Calculated properties

Sc-Ag-Zn compound Sc$_5$Ag$_4$Zn (space group #123), (110) slab, 4.8 Å film by HSE06 → density of states within about 0.2 eV of the Fermi level 0.849 states/eV per atom
Ti-Ga compound TiGa$_2$, slab model of the (001) surface, about 12 Å thick, with In for the outermost Ga by PBEsol → density of states within about 0.2 eV of the Fermi level 0.464 states/eV per atom
Sr-Cu compound Sr$_2$Cu (space group #140), (101) slab, 12.9 Å film by mBEEF → density of states within about 0.2 eV of the Fermi level 0.750 states/eV per atom
NpOSe (space group P4/nmm) by SOGGA (remark: doubtful) → density of states within about 0.2 eV of the Fermi level 2.030 states/eV per atom, spin polarisation near the Fermi level 99.69 %
Mg3Zr4 (space group I4/mmm), (001) surface, 16.9 Å film by HSEsol → density of states within about 0.2 eV of the Fermi level 0.911 states/eV per atom
Zr$_2$InN (zirconium indium nitride) (space group #166), (11-20) slab, 8.1 Å film by PBEsol → density of states within about 0.2 eV of the Fermi level 0.548 states/eV per atom
Sr-Al compound SrAl, slab model of the (11-20) surface, about 9 Å thick, with Sn for the outermost Al by optB88-vdW → density of states within about 0.2 eV of the Fermi level 0.585 states/eV per atom
Zr2C (space group R-3m), (11-20) surface, 5.0 Å film by MS0 → density of states within about 0.2 eV of the Fermi level 0.901 states/eV per atom
Au3ZnSn3 (space group R-3), (11-20) surface, 7.9 Å film by r2SCAN (remark: doubtful) → density of states within about 0.2 eV of the Fermi level 0.366 states/eV per atom
LaPt2B2C (space group I4/mmm), (100) surface, 9.6 Å film by HSE06 → density of states within about 0.2 eV of the Fermi level 0.298 states/eV per atom
Au-Sn compound AuSn$_4$, slab model of the (010) surface, about 12 Å thick, with Sb for the outermost Sn by HISS (remark: doubtful) → density of states within about 0.2 eV of the Fermi level 0.539 states/eV per atom
Ba-Pt-Ga compound BaPtGa$_3$ (space group #107), (100) slab, 6.7 Å film by r2SCAN → density of states within about 0.2 eV of the Fermi level 0.615 states/eV per atom
SmMnSi (samarium manganese silicide) (space group #129) by HSE06 → density of states within about 0.2 eV of the Fermi level 0.468 states/eV per atom, spin polarisation near the Fermi level 12.69 %, largest spin moment on one atom 5.869 μB
Ni5GeAs2, (001) film, about 11 Å thick (on the ordered crystal's own axes), with Bi for the outermost As by LDA → density of states within about 0.2 eV of the Fermi level 0.595 states/eV per atom
Pd-Cu compound Pd$_5$Cu$_4$ (space group #139) by WC → density of states within about 0.2 eV of the Fermi level 0.770 states/eV per atom
LaFeSi$_2$ (lanthanum iron silicide) (space group #63), (100) slab, 10.3 Å film by r2SCAN+rVV10 → density of states within about 0.2 eV of the Fermi level 0.463 states/eV per atom, spin polarisation near the Fermi level -6.79 %, largest spin moment on one atom 2.630 μB
La-Ag-Zn compound La$_6$Ag$_2$Zn (space group #164), (11-20) slab, 10.9 Å film by PBEsol → density of states within about 0.2 eV of the Fermi level 1.235 states/eV per atom
Pt4Si (space group P4/nmm) by r2SCAN (remark: doubtful) → density of states within about 0.2 eV of the Fermi level 0.527 states/eV per atom
Hf$_2$Nb$_2$CN$_2$ (010) (space group #44), 11.2 Å film by HSE06 → density of states within about 0.2 eV of the Fermi level 0.320 states/eV per atom
Ag$_4$Si (silver silicide) (space group #114), (001) slab, 8.6 Å film by v2-sregTM → density of states within about 0.2 eV of the Fermi level 0.348 states/eV per atom
YPdBC (100) (space group #129), 5.6 Å film by r2SCAN → density of states within about 0.2 eV of the Fermi level 0.324 states/eV per atom
La-Co-Ni compound La$_3$Co$_2$Ni$_4$ (space group #12) by r2SCAN+rVV10 → density of states within about 0.2 eV of the Fermi level 0.798 states/eV per atom
Cu$_2$GeSe$_2$Te (space group #44) by mBEEF → density of states within about 0.2 eV of the Fermi level 0.041 states/eV per atom
HfRuNiSi$_2$ (hafnium ruthenium nickel silicide) (space group #119), (100) slab, 3.8 Å film by TM → density of states within about 0.2 eV of the Fermi level 0.428 states/eV per atom
Rh$_4$Zn$_3$Sb (rhodium zinc antimonide) (space group #139) by PBEsol → density of states within about 0.2 eV of the Fermi level 0.213 states/eV per atom, shear modulus (Hill average) 85.38 GPa, Young's modulus (Hill average) 224.1 GPa, elastic constant C11 328.9 GPa, elastic constant C12 117.0 GPa, elastic constant C13 152.0 GPa
Cu$_2$GeSTe$_2$ (100) (space group #44), 8.3 Å film by r2SCAN → density of states within about 0.2 eV of the Fermi level 0.548 states/eV per atom
Ba$_3$Ga$_2$Si$_4$ (barium gallium silicide) (space group #12), (001) slab, 8.8 Å film by HSE06 → density of states within about 0.2 eV of the Fermi level 0.197 states/eV per atom
In-Ga-Bi compound InGa$_4$Bi, slab model of the (11-20) surface, about 7 Å thick by r2SCAN (remark: doubtful) → density of states within about 0.2 eV of the Fermi level 0.412 states/eV per atom
Ba$_3$In$_2$Ge$_2$ (barium indium germanide) (space group #71), (010) slab, 10.1 Å film by HSE06 → density of states within about 0.2 eV of the Fermi level 0.569 states/eV per atom
Pd$_3$Ni$_3$Ge$_2$Si (10-10) (space group #189), 21.5 Å film by N12 → density of states within about 0.2 eV of the Fermi level 0.326 states/eV per atom
Pt-Ni-Ag-Al compound PtNiAgAl$_3$ (space group #156), (11-20) slab, 8.6 Å film by PBEsol → density of states within about 0.2 eV of the Fermi level 0.414 states/eV per atom
Au2AgZn (space group P4/mmm), (110) surface, 10.4 Å film by r2SCAN (remark: doubtful) → density of states within about 0.2 eV of the Fermi level 0.213 states/eV per atom